DFT results

When CsRbO (space group F-43m) (-1.5% biaxial strain in the (001) plane, other dimensions held) is calculated with PBEsol, the lowest optical-branch frequency at the BZ center (negative for an imaginary mode) is 98.82 cm^-1 and the orientationally averaged electronic relative permittivity ε_r,∞ is 4.116.